DFT results

Compound; Space group; System; Theory; Density of electronic states g(E) within roughly 0.2 eV on either side of the Fermi level [states/eV per atom]
orthorhombic HfZr2Rh2NiAl3 (010); #38; 18.2 Å thick film; r²SCAN; 0.620